First-principles data

Formula & Case & Theory & Remark & Result \\
\hline
2H-WS2 (P63/mmc) with Ta on 4.17% of the W sites (7.7×10²⁰ cm⁻³) & bulk layered crystal, periodic array of neutral dopants, at the undoped r2SCAN+rVV10 lattice, no spin-orbit coupling & TASK on r2SCAN+rVV10 geometries & not checked against measurements & hole–dopant scattering potential (rms matrix element × cell volume) for states 0.66 Å⁻¹ apart and 0.67 eV from the band edge 97 eV Å³ \\
F-43m SiGe containing 7.3×10²⁰ cm⁻³ of B_Si defects (3.12% of Si sites) & non-SOC calculation, ordered alloy host at its undoped r2SCAN lattice constants, periodic neutral impurity array & r2SCAN & not checked against measurements & hole–dopant scattering potential (rms matrix element × cell volume) for states 0.57 Å⁻¹ apart and 0.34 eV from the band edge 29 eV Å³ \\